Computed values

Formula & System & Method & Remark & Shift in the O K-edge absorption threshold with respect to the same atom without the defect [eV] & O K-edge XAS spectral centroid relative to that of the same atom in the absence of the defect [eV] \\
\hline
indium zinc oxide (amorphous, 1 In per 2 Zn) & O atom (of a hydroxyl; neighbours Zn at 2.02 Å (which has 4 O), In at 2.15 Å (6 O), In at 2.26 Å (6 O); H at 1.003 Å; 1.0 Å from the defect) at interstitial H (charge +1; as a hydroxyl; nearest metals Zn at 2.2 Å, Zn at 2.5 Å, In at 2.6 Å, In at 2.6 Å and In at 2.8 Å) & LAK with a full core hole on r2SCAN geometries & such values missed their lab check; a learned potential made the glass & 2.23 & 1.03 \\
a-InGaZnO (In:Ga:Zn = 5:1:6) & O atom (of a hydroxyl; neighbours Zn at 2.05 Å (which has 4 O), In at 2.18 Å (6 O), In at 2.22 Å (5 O); H at 1.020 Å; 1.02 Å from the defect) at interstitial H (charge +1; as a hydroxyl; nearest metals Zn at 2.2 Å, In at 2.5 Å, Zn at 2.5 Å, In at 2.5 Å and In at 2.6 Å) & r2SCAN with a full core hole & such values missed their lab check; a learned potential made the glass & 1.50 & 0.90 \\
a-InGaZnO (In:Ga:Zn = 3:2:1) & O atom (neighbours Ga at 1.88 Å (which has 4 O), Zn at 2.07 Å (4 O), In at 2.10 Å (4 O), Zn at 2.49 Å (5 O); 2.48 Å from the defect) at an O vacancy (charge +2; the missing O was bonded to 1 In, 1 Ga and 2 Zn; nearest metals In at 2.2 Å, Zn at 2.3 Å, Ga at 2.5 Å, Zn at 2.6 Å and In at 3.6 Å) & LAK with a full core hole on r2SCAN geometries & such values missed their lab check; a learned potential made the glass; includes a lasting rearrangement of the glass & -0.04 & -0.40 \\
a-InGaZnO (In:Ga:Zn = 1:4:1) & O atom (neighbours Ga at 1.84 Å (which has 5 O), Ga at 2.09 Å (6 O), In at 2.20 Å (5 O), Ga at 2.25 Å (4 O); 2.43 Å from the defect) at an O vacancy (charge 0; the missing O was bonded to 3 Ga; nearest metals Ga at 1.5 Å, Ga at 1.7 Å, Ga at 2.3 Å, Ga at 3.1 Å and Zn at 3.1 Å) & r2SCAN with a full core hole & such values missed their lab check; a learned potential made the glass & -0.15 & -0.08 \\
a-InGaZnO$_{4}$ (cooling rate 270 K/ps) & O atom (of a hydroxyl; neighbours Zn at 2.03 Å (which has 4 O), Zn at 2.07 Å (4 O), In at 2.33 Å (6 O); H at 0.965 Å; 0.97 Å from the defect) at interstitial H (charge +1; as a hydroxyl; nearest metals Zn at 2.6 Å, Zn at 2.6 Å, Zn at 2.7 Å, In at 2.9 Å and Ga at 3.1 Å) & r2SCAN with a full core hole & such values missed their lab check; a learned potential made the glass & 1.22 & 0.68 \\
indium gallium oxide (amorphous, 3 In per 1 Ga) & O atom (neighbours Ga at 1.91 Å (which has 4 O), In at 2.25 Å (5 O), In at 2.26 Å (5 O), In at 2.53 Å (6 O); 3.18 Å from the defect) at an O vacancy (charge +2; the missing O was bonded to 2 In and 2 Ga; nearest metals Ga at 2.3 Å, In at 2.3 Å, Ga at 2.4 Å, In at 2.6 Å and Ga at 3.4 Å) & r2SCAN with a full core hole & such values missed their lab check; a learned potential made the glass; includes a lasting rearrangement of the glass & 0.62 & -0.24 \\
a-InGaZnO (In:Ga:Zn = 3:1:1) & O atom (of a hydroxyl; neighbours Ga at 1.88 Å (which has 4 O), Zn at 2.15 Å (5 O), In at 2.32 Å (6 O); H at 1.023 Å; 1.02 Å from the defect) at interstitial H (charge +1; as a hydroxyl; nearest metals In at 2.5 Å, Ga at 2.6 Å, Zn at 2.6 Å, In at 2.6 Å and In at 2.7 Å) & r2SCAN with half a core hole & such values missed their lab check; a learned potential made the glass & 2.23 & 2.04 \\
indium zinc oxide (amorphous, 1 In per 5 Zn) & O atom (of a hydroxyl; neighbours Zn at 2.01 Å (which has 4 O), Zn at 2.08 Å (5 O), In at 2.25 Å (5 O); H at 0.991 Å; 0.99 Å from the defect) at interstitial H (charge +1; as a hydroxyl; nearest metals Zn at 2.4 Å, In at 2.8 Å, Zn at 2.8 Å, Zn at 2.8 Å and In at 2.9 Å) & r2SCAN with a full core hole & such values missed their lab check; a learned potential made the glass; includes a lasting rearrangement of the glass & 1.60 & 1.12 \\
a-InGaZnO (In:Ga:Zn = 1:1:4) & O atom (of a hydroxyl; neighbours Ga at 1.87 Å (which has 4 O), Ga at 1.94 Å (5 O); H at 0.990 Å; 0.99 Å from the defect) at interstitial H (charge +1; as a hydroxyl; nearest metals Zn at 2.3 Å, Ga at 2.4 Å, Zn at 2.5 Å, Ga at 2.6 Å and Zn at 3.1 Å) & r2SCAN with a full core hole & such values missed their lab check; a learned potential made the glass; includes a lasting rearrangement of the glass & 1.67 & 0.87 \\
amorphous Ga-Zn oxide (Ga:Zn = 1:5) & O atom (of a hydroxyl; neighbours Ga at 1.84 Å (which has 4 O), Zn at 2.03 Å (4 O); H at 0.987 Å; 0.99 Å from the defect) at interstitial H (charge +1; as a hydroxyl; nearest metals Zn at 2.3 Å, Zn at 2.4 Å, Zn at 2.4 Å, Ga at 2.6 Å and Zn at 3.1 Å) & LAK with a full core hole on r2SCAN geometries & such values missed their lab check; a learned potential made the glass; includes a lasting rearrangement of the glass & 1.90 & 1.42 \\
indium gallium oxide (amorphous, 1 In per 1 Ga) & O atom (of a hydroxyl; neighbours Ga at 2.03 Å (which has 5 O), Ga at 2.10 Å (5 O), In at 2.31 Å (6 O); H at 0.971 Å; 0.97 Å from the defect) at interstitial H (charge +1; as a hydroxyl; nearest metals Ga at 2.5 Å, In at 2.6 Å, Ga at 2.6 Å, Ga at 2.7 Å and In at 2.8 Å) & r2SCAN with a full core hole & such values missed their lab check; a learned potential made the glass; includes a lasting rearrangement of the glass & 1.16 & 0.92 \\
a-InGaZnO (In:Ga:Zn = 2:1:2) & O atom (neighbours Ga at 1.85 Å (which has 4 O), Ga at 1.85 Å (4 O), In at 2.31 Å (5 O); 2.44 Å from the defect) at an O vacancy (charge 0; the missing O was bonded to 2 In and 2 Ga; nearest metals In at 1.9 Å, Ga at 2.1 Å, Ga at 2.2 Å, In at 2.4 Å and Zn at 2.9 Å) & r2SCAN with a full core hole & such values missed their lab check; a learned potential made the glass; it may ionize in a larger cell & -0.14 & -0.08 \\
amorphous In-Ga-Zn oxide (In:Ga:Zn = 10:1:1) & O atom (of a hydroxyl; neighbours Zn at 2.05 Å (which has 5 O), In at 2.26 Å (6 O), In at 2.27 Å (6 O); H at 0.968 Å; 0.97 Å from the defect) at interstitial H (charge +1; as a hydroxyl; nearest metals Zn at 2.5 Å, In at 2.7 Å, In at 2.8 Å, In at 2.8 Å and In at 3.4 Å) & r2SCAN with half a core hole & such values missed their lab check; a learned potential made the glass & 2.57 & 1.55 \\
amorphous In-Ga-Zn oxide (In:Ga:Zn = 2:1:3) & O atom (of a hydroxyl; neighbours Zn at 1.98 Å (which has 4 O), Zn at 2.00 Å (4 O), Zn at 2.09 Å (4 O); H at 1.022 Å; 1.02 Å from the defect) at interstitial H (charge +1; as a hydroxyl; nearest metals Zn at 2.3 Å, Zn at 2.3 Å, Zn at 2.7 Å, Zn at 2.7 Å and Ga at 2.8 Å) & LAK with a full core hole on r2SCAN geometries & such values missed their lab check; a learned potential made the glass & 1.98 & 1.14 \\